Simulation summary

amorphous HfO2 with 6.7 OH per nm², reaction O-H* + HfCl4 → O-HfCl3* + HCl at a full inhibitor layer of p-toluidine (bound by toluidine + OH* → C7H8N* + H2O; 4.2 per nm²), 1.19 nm² cell
functional: r2SCAN+rVV10
remark: an unconfirmed saddle; one patch of a glass that a learned potential made; other bonds change too
TS bond length of the reacting H–Cl pair: 1.43 Å
TS bond length of the reacting Hf–O pair: 2.19 Å
TS bond length of the reacting O–H pair: 1.40 Å
TS bond length of the reacting Hf–Cl pair: 2.79 Å

amorphous Al2O3 surface bearing 7.2 OH groups per nm², reaction O-H* + MoCl5 → O-MoCl4* + HCl at a full inhibitor layer of benzoic acid (bound by PhCOOH + OH* → C7H5O2* + H2O; 4.5 per nm²), less one molecule per cell,, A = 1.11 nm² per cell
functional: r2SCAN+rVV10
remark: an unconfirmed saddle; one patch of a glass that a learned potential made; other bonds change too; the slab has a lower form
TS bond length of the reacting H–Cl pair: 1.48 Å
TS bond length of the reacting Mo–O pair: 1.85 Å
TS bond length of the reacting O–H pair: 1.33 Å
TS bond length of the reacting Mo–Cl pair: 2.69 Å

Cu2O(100) with 5.6 bridging OH per nm² (a model of copper's native oxide), reaction O-H* + HfCl4 → O-HfCl3* + HCl at a full inhibitor layer of 3-hexyne (bound by hexyne + H* → C6H11*; 2.8 per nm²), 1.43 nm² cell
functional: r2SCAN+rVV10
remark: an unconfirmed saddle
TS bond length of the reacting H–Cl pair: 1.43 Å
TS bond length of the reacting Hf–O pair: 2.06 Å
TS bond length of the reacting O–H pair: 1.47 Å
TS bond length of the reacting Hf–Cl pair: 2.65 Å

amorphous SiO2 surface bearing 4.1 OH groups per nm², reaction O-H* + GaCl3 → O-GaCl2* + HCl at a full inhibitor layer of (dimethylamino)trimethylsilane (bound by SiMe3(NMe2) + H* → SiC3H9* + C2H7N; 2.8 per nm²), less one molecule per cell,, A = 1.45 nm² per cell
functional: r2SCAN+rVV10
remark: one patch of a glass that a learned potential made; the slab has a lower form
TS bond length of the reacting H–Cl pair: 1.52 Å
reacting Ga-O distance at the transition state (shorter of two): 1.91 Å
reacting Ga-O distance at the transition state (longer of two): 2.13 Å
TS bond length of the reacting O–H pair: 1.23 Å
TS bond length of the reacting Ga–Cl pair: 2.70 Å